Simulation summary

With r2SCAN, we obtain for ordered ZnSi0.5Ge0.5Sb2 [No. 7] a mean Sb-site bond distance (CN = 4) of 2.631 angstrom.
Calculations on Ga2AlSbAs2 [No. 8] with r2SCAN yield a mean Sb-site bond distance (CN = 4) of 2.632 angstrom.
With r2SCAN, we obtain for AlIn5SbAs5 [No. 6] a mean Sb-site bond distance (CN = 4) of 2.731 angstrom.
Calculations on ordered In0.75Al0.25Sb0.75As0.25 [No. 6] with PBE yield a mean Sb-site bond distance (CN = 4) of 2.818 angstrom.
Calculations on Sb2GaP2As [No. 8] with PBE yield a mean Sb-site bond distance (CN = 4) of 2.827 angstrom.